Calculations on Zn at the Σ5 [001] symmetric tilt grain boundary with (310) boundary plane in fcc Rh (dopant on Rh site, 1.09 dopant atoms/nm²) with r2SCAN yield a minimum Zn-Rh distance of 2.43 Å, a zinc solute charge by Bader partitioning of 0.46 e and an increase in normal expansion over the pure, solute-free grain boundary of -0.01 Å.